First-principles data

Y-site Gd in orthorhombic Y2Pt3NiGe4 [C222] (1 in 6) was studied in PET-OMat-S (machine-learned potential), where its energy of substitution equals 0.00 eV.
Within r2SCAN+SOC, Te-site As in 1T-hafnium ditelluride (1 in 18) (remark: doubtful: it includes the strain energy of another functional's geometry) is found to have an energy of substitution of 0.68 eV.
Within HSE06 hybrid DFT, S-site Cl (site 2 of 3) in rhombohedral ordered CdS0.6Te0.4 [R3m] (1 in 12) (remark: doubtful) is found to have an energy of substitution of 0.50 eV.
Ir-site Rh in tetragonal LaCuIrGe2 [I-4m2] (1 in 5) was studied in DFT (PBEsol), where its energy of substitution equals -0.40 eV.